Simulation summary

We ran r2SCAN+U on the (310) face of CuTiO₃ in Imm2, #44 and found that its E_vac − EF is 6.2 eV.

When the (11-22) surface of Zr5AgGa3 in P63/mcm is calculated with r2SCAN, the E_vac − EF is 4.0 eV.